DFT results

polar orthorhombic HfO2 (space group 29) with cation-site Ba at 3.12% and compensating O vacancies on 1.56% of the O sublattice (0% biaxially strained (001) film, disorder represented by a single Hf31BaO63 SQS, concerted polarization flip, polar and spacer layers exchanging roles) was studied in LDA (remark: the same calculation in r2SCAN+rVV10 missed its lab check; real films switch at far lower fields), where its intrinsic coercive field from the path's steepest slope (forward) equals 20.4 MV/cm and its intrinsic coercive field from the path's steepest slope (backward) equals 14.2 MV/cm.
Ce-doped polar orthorhombic HfO2 (Pca2₁) with Ce on 6.25% of cation sites (uniform cation-plane-crossing switching path through Pbcm (oxygen crosses), (001) film, ε_biax = -1%, one quasirandom Hf30Ce2O64 cell) was studied in r2SCAN+rVV10 (remark: this method missed its lab check; real films switch at far lower fields), where its intrinsic coercive field from the path's steepest slope (forward) equals 19.7 MV/cm and its intrinsic coercive field from the path's steepest slope (backward) equals 19.6 MV/cm.
polar orthorhombic (Pca21) HfO2 with Ca on 3.12% of the cation sites and compensating vacancies on 1.56% of the O sites (stress-free, one quasi-random Hf31CaO63 cell, uniform polarization reversal through the tetragonal structure) was studied in r2SCAN (remark: the same calculation in r2SCAN+rVV10 missed its lab check; real films switch at far lower fields), where its intrinsic coercive field from the path's steepest slope (forward) equals 19.2 MV/cm and its intrinsic coercive field from the path's steepest slope (backward) equals 13.5 MV/cm.
Within r2SCAN+rVV10, polar orthorhombic HfO2 (space group 29) with cation-site Sr at 3.12% and compensating O vacancies on 1.56% of the O sublattice (uniform cation-plane-crossing switching path through Pbcm (oxygen crosses), (001) film, ε_biax = +3%, one quasirandom Hf31SrO63 cell) (remark: this method missed its lab check; real films switch at far lower fields) is found to have an intrinsic coercive field from the path's steepest slope (forward) of 16.9 MV/cm and an intrinsic coercive field from the path's steepest slope (backward) of 16.8 MV/cm.
Within r2SCAN+rVV10, Ti-doped polar orthorhombic Hf0.5Zr0.5O2 (Pca2₁) with Ti on 6.25% of cation sites (uniform cation-plane-crossing switching path through Pbcm (oxygen crosses), (001) film, ε_biax = -2%, one quasirandom Hf15Zr15Ti2O64 cell) (remark: this method missed its lab check; real films switch at far lower fields) is found to have an intrinsic coercive field from the path's steepest slope (forward) of 16.4 MV/cm and an intrinsic coercive field from the path's steepest slope (backward) of 15.4 MV/cm.
Within LDA, polar orthorhombic (Pca21) HfO2 with La on 6.25% of the cation sites and F on 3.12% of the anion sites (stress-free, one quasi-random Hf30La2O62F2 cell, uniform polarization reversal through the tetragonal structure) (remark: the same calculation in r2SCAN+rVV10 missed its lab check; the tetragonal structure is distorted; real films switch at far lower fields) is found to have an intrinsic coercive field from the path's steepest slope (forward) of 15.2 MV/cm and an intrinsic coercive field from the path's steepest slope (backward) of 15.4 MV/cm.
Within r2SCAN, In-substituted wurtzite Ga0.75Sc0.25N (8.33% cation-site substitution) (stress-free, single Ga32Sc12In4N48 special quasirandom structure, collective polarization reversal through the hexagonal-BN-like intermediate) (remark: the same calculation in r2SCAN+rVV10 missed its lab check; real films switch at far lower fields) is found to have an intrinsic coercive field from the path's steepest slope (forward) of 25.3 MV/cm and an intrinsic coercive field from the path's steepest slope (backward) of 25.3 MV/cm.
Ca-substituted wurtzite ZnO (4.17% cation-site substitution) (stress-free, single Zn46Ca2O48 special quasirandom structure, collective polarization reversal through the hexagonal-BN-like intermediate) was studied in r2SCAN (remark: the same calculation in r2SCAN+rVV10 missed its lab check; real films switch at far lower fields), where its intrinsic coercive field from the path's steepest slope (forward) equals 18.0 MV/cm and its intrinsic coercive field from the path's steepest slope (backward) equals 18.0 MV/cm.
Within LDA, Si-doped polar orthorhombic ZrO2 (Pca2₁) with Si on 6.25% of cation sites (-3% biaxially strained (001) film, disorder represented by a single Zr30Si2O64 SQS, concerted polarization flip, polar and spacer layers exchanging roles) (remark: the same calculation in r2SCAN+rVV10 missed its lab check; real films switch at far lower fields) is found to have an intrinsic coercive field from the path's steepest slope (forward) of 13.3 MV/cm and an intrinsic coercive field from the path's steepest slope (backward) of 13.2 MV/cm.
Within r2SCAN, wurtzite AlN with Hf on 12.5% of the cation sites and compensating vacancies on 4.17% of the cation sites (stress-free, one quasi-random Al40Hf6N48 cell, uniform polarization reversal through the layered hexagonal structure) (remark: the same calculation in r2SCAN+rVV10 missed its lab check; real films switch at far lower fields) is found to have an intrinsic coercive field from the path's steepest slope (forward) of 20.3 MV/cm and an intrinsic coercive field from the path's steepest slope (backward) of 20.4 MV/cm.
Within LDA, Ce-doped polar orthorhombic ZrO2 (Pca2₁) with Ce on 6.25% of cation sites ((001) film, +1% biaxial strain, Zr30Ce2O64 SQS cell, homogeneous polarization switching via the tetragonal phase) (remark: the same calculation in r2SCAN+rVV10 missed its lab check; real films switch at far lower fields) is found to have an intrinsic coercive field from the path's steepest slope (forward) of 8.6 MV/cm and an intrinsic coercive field from the path's steepest slope (backward) of 8.2 MV/cm.
wurtzite GaN with 4.17% Mg and 2.08% Nb on the cation sublattice (stress-free, single Ga45Mg2NbN48 special quasirandom structure, collective polarization reversal through the hexagonal-BN-like intermediate) was studied in PBEsol (remark: the same calculation in r2SCAN+rVV10 missed its lab check; real films switch at far lower fields), where its intrinsic coercive field from the path's steepest slope (forward) equals 35.6 MV/cm and its intrinsic coercive field from the path's steepest slope (backward) equals 35.7 MV/cm.
wurtzite Al0.67Sc0.33N with La on 8.33% of the cation sites ((0001) film at +3% biaxial strain, one quasi-random Al28Sc16La4N48 cell, uniform polarization reversal through the layered hexagonal structure) was studied in LDA (remark: the same calculation in r2SCAN+rVV10 missed its lab check; real films switch at far lower fields), where its intrinsic coercive field from the path's steepest slope (forward) equals 13.0 MV/cm and its intrinsic coercive field from the path's steepest slope (backward) equals 13.2 MV/cm.
Within PBEsol, Cd-substituted wurtzite ZnO (16.7% cation-site substitution) (stress-free, single Zn40Cd8O48 special quasirandom structure, collective polarization reversal through the hexagonal-BN-like intermediate) (remark: the same calculation in r2SCAN+rVV10 missed its lab check; real films switch at far lower fields) is found to have an intrinsic coercive field from the path's steepest slope (forward) of 17.8 MV/cm and an intrinsic coercive field from the path's steepest slope (backward) of 18.1 MV/cm.
Within LDA, the polar o-phase of Hf0.5Zr0.5O2 (Pca2₁) ((001) film, -3% biaxial strain, Hf16Zr16O64 SQS cell, homogeneous polarization switching via the tetragonal phase) (remark: the same calculation in r2SCAN+rVV10 missed its lab check; real films switch at far lower fields) is found to have an intrinsic coercive field from the path's steepest slope (forward) of 15.4 MV/cm and an intrinsic coercive field from the path's steepest slope (backward) of 15.4 MV/cm.
wz-AlN with La on 8.33% of all cation sites, added plane by plane to adjacent (0001) layers (stress-free Al44La4N48 supercell, coherent polarization reversal via the layered hexagonal structure) was studied in PBEsol (remark: the same calculation in r2SCAN+rVV10 missed its lab check; real films switch at far lower fields), where its intrinsic coercive field from the path's steepest slope (forward) equals 28.9 MV/cm and its intrinsic coercive field from the path's steepest slope (backward) equals 29.3 MV/cm.
Within PBEsol, Gd-substituted wurtzite Al0.83Sc0.17N (16.7% cation-site substitution) (stress-free, single Al32Sc8Gd8N48 special quasirandom structure, collective polarization reversal through the hexagonal-BN-like intermediate) (remark: the same calculation in r2SCAN+rVV10 missed its lab check; real films switch at far lower fields) is found to have an intrinsic coercive field from the path's steepest slope (forward) of 16.2 MV/cm and an intrinsic coercive field from the path's steepest slope (backward) of 18.6 MV/cm.
wurtzite-structure ZnO ((0001)-oriented film at -3% epitaxial strain, biaxial, uniform switching through the hexagonal layered (h-BN-type) phase) was studied in LDA (remark: the same calculation in r2SCAN+rVV10 missed its lab check; real films switch at far lower fields), where its intrinsic coercive field from the path's steepest slope (forward) equals 51.5 MV/cm and its intrinsic coercive field from the path's steepest slope (backward) equals 51.5 MV/cm.
polar orthorhombic (Pca21) HfO2 with Y on 6.25% of the cation sites and compensating vacancies on 1.56% of the O sites (stress-free, one quasi-random Hf30Y2O63 cell, uniform polarization reversal with the polar and spacer layers swapping roles) was studied in PBEsol (remark: the same calculation in r2SCAN+rVV10 missed its lab check; another path to the same state is lower; real films switch at far lower fields), where its intrinsic coercive field from the path's steepest slope (forward) equals 16.6 MV/cm and its intrinsic coercive field from the path's steepest slope (backward) equals 14.1 MV/cm.
polar orthorhombic (Pca21) Hf0.5Zr0.5O2 with Y on 12.5% of the cation sites and Nb on 12.5% of the cation sites (stress-free, one quasi-random Hf12Zr12Y4Nb4O64 cell, uniform polarization reversal with oxygen crossing the cation planes, through Pbcm) was studied in LDA (remark: the same calculation in r2SCAN+rVV10 missed its lab check; real films switch at far lower fields), where its intrinsic coercive field from the path's steepest slope (forward) equals 15.9 MV/cm and its intrinsic coercive field from the path's steepest slope (backward) equals 16.7 MV/cm.
polar orthorhombic HfO2 (space group 29) with cation-site Sb at 18.8% and compensating O vacancies on 4.69% of the O sublattice (zero stress, single Hf26Sb6O61 SQS cell, homogeneous polarization switching with polar and spacer layers interchanged) was studied in r2SCAN (remark: the same calculation in r2SCAN+rVV10 missed its lab check; another path to the same state is lower; real films switch at far lower fields), where its intrinsic coercive field from the path's steepest slope (forward) equals 9.8 MV/cm and its intrinsic coercive field from the path's steepest slope (backward) equals 2.5 MV/cm.
the polar o-phase of ZrO2 (Pca2₁) ((001) film, biaxial strain ε = +1%, uniform switching, spacer layer becoming polar and polar layer becoming spacer) was studied in r2SCAN (remark: the same calculation in r2SCAN+rVV10 missed its lab check; real films switch at far lower fields), where its intrinsic coercive field from the path's steepest slope (forward) equals 9.5 MV/cm and its intrinsic coercive field from the path's steepest slope (backward) equals 10.2 MV/cm.
charge-compensated Gd/Sc co-doped polar orthorhombic ZrO2 (Pca2_1) with Gd on 3.12% and Sc on 3.12% of cation sites and vacancies on 1.56% of O sites (zero stress, single Zr30GdScO63 SQS cell, homogeneous polarization switching with polar and spacer layers interchanged) was studied in PBEsol (remark: the same calculation in r2SCAN+rVV10 missed its lab check; real films switch at far lower fields), where its intrinsic coercive field from the path's steepest slope (forward) equals 8.3 MV/cm and its intrinsic coercive field from the path's steepest slope (backward) equals 5.8 MV/cm.
wurtzite AlN with Sc on 25% of the cation sites, with the dopants filling adjacent basal planes in turn (stress-free, Al36Sc12N48 cell, uniform polarization reversal through the layered hexagonal structure) was studied in r2SCAN (remark: the same calculation in r2SCAN+rVV10 missed its lab check; real films switch at far lower fields), where its intrinsic coercive field from the path's steepest slope (forward) equals 24.9 MV/cm and its intrinsic coercive field from the path's steepest slope (backward) equals 25.1 MV/cm.
Within r2SCAN+rVV10, wurtzite AlN with 16.7% Ca and 16.7% Zr on the cation sublattice (stress-free, single Al32Ca8Zr8N48 special quasirandom structure, collective polarization reversal through the hexagonal-BN-like intermediate) (remark: this method missed its lab check; real films switch at far lower fields) is found to have an intrinsic coercive field from the path's steepest slope (forward) of 20.5 MV/cm and an intrinsic coercive field from the path's steepest slope (backward) of 19.8 MV/cm.
Within LDA, polar orthorhombic (Pca21) Hf0.5Zr0.5O2 with Gd on 12.5% of the cation sites and Ta on 12.5% of the cation sites (zero stress, one Hf12Zr12Gd4Ta4O64 SQS supercell, coherent switching path through the t-phase) (remark: the same calculation in r2SCAN+rVV10 missed its lab check; real films switch at far lower fields) is found to have an intrinsic coercive field from the path's steepest slope (forward) of 10.1 MV/cm and an intrinsic coercive field from the path's steepest slope (backward) of 10.6 MV/cm.
Within r2SCAN, Mg-substituted wurtzite ZnO (16.7% cation-site substitution) ((0001)-oriented film at +2% epitaxial strain, biaxial, one Zn40Mg8O48 special quasirandom structure, uniform switching through the hexagonal layered (h-BN-type) phase) (remark: the same calculation in r2SCAN+rVV10 missed its lab check; real films switch at far lower fields) is found to have an intrinsic coercive field from the path's steepest slope (forward) of 16.7 MV/cm and an intrinsic coercive field from the path's steepest slope (backward) of 16.7 MV/cm.
Within r2SCAN, polar orthorhombic Hf0.5Zr0.5O2 (space group 29) with cation-site Al at 6.25% and compensating O vacancies on 1.56% of the O sublattice ((001) film, -2% biaxial strain, Hf15Zr15Al2O63 SQS cell, homogeneous polarization switching via the tetragonal phase) (remark: the same calculation in r2SCAN+rVV10 missed its lab check; real films switch at far lower fields) is found to have an intrinsic coercive field from the path's steepest slope (forward) of 9.0 MV/cm and an intrinsic coercive field from the path's steepest slope (backward) of 6.6 MV/cm.
Within r2SCAN+rVV10, La-substituted wurtzite Al0.67Sc0.33N (4.17% cation-site substitution) (stress-free, single Al30Sc16La2N48 special quasirandom structure, collective polarization reversal through the hexagonal-BN-like intermediate) (remark: this method missed its lab check; real films switch at far lower fields) is found to have an intrinsic coercive field from the path's steepest slope (forward) of 15.2 MV/cm and an intrinsic coercive field from the path's steepest slope (backward) of 16.7 MV/cm.
Within LDA, Y-substituted wurtzite GaN (16.7% cation-site substitution) ((0001)-oriented film at +1% epitaxial strain, biaxial, one Ga40Y8N48 special quasirandom structure, uniform switching through the hexagonal layered (h-BN-type) phase) (remark: the same calculation in r2SCAN+rVV10 missed its lab check; real films switch at far lower fields) is found to have an intrinsic coercive field from the path's steepest slope (forward) of 33.6 MV/cm and an intrinsic coercive field from the path's steepest slope (backward) of 33.8 MV/cm.
wurtzite GaN with Lu on 16.7% of the cation sites ((0001) film at -2% biaxial strain, one quasi-random Ga40Lu8N48 cell, uniform polarization reversal through the layered hexagonal structure) was studied in LDA (remark: the same calculation in r2SCAN+rVV10 missed its lab check; real films switch at far lower fields), where its intrinsic coercive field from the path's steepest slope (forward) equals 47.1 MV/cm and its intrinsic coercive field from the path's steepest slope (backward) equals 46.0 MV/cm.
charge-compensated Y/Sc co-doped polar orthorhombic ZrO2 (Pca2_1) with Y on 3.12% and Sc on 3.12% of cation sites and vacancies on 1.56% of O sites (zero stress, single Zr30YScO63 SQS cell, homogeneous polarization switching with polar and spacer layers interchanged) was studied in LDA (remark: the same calculation in r2SCAN+rVV10 missed its lab check; real films switch at far lower fields), where its intrinsic coercive field from the path's steepest slope (forward) equals 10.0 MV/cm and its intrinsic coercive field from the path's steepest slope (backward) equals 8.2 MV/cm.